Calculated properties

bare GaAs(110), surface As atom (bonded to 3 Ga; level with the surface's top heavy atom; one of 6 alike)
functional: PBEsol ΔSCF on r²SCAN+rVV10 geometries
ΔE_B(As 3d5/2) relative to the substrate line: -0.19 eV

gaseous trimethylarsine (AsMe3), As atom (bonded to 3 C), molecule in isolation
functional: PBEsol ΔSCF on r²SCAN+rVV10 geometries
remark: its lab check passed, but lacked some of these elements
ΔBE(As 3d5/2) vs. gas-phase AsH3 (reference As bonded to 3 H): -1.17 eV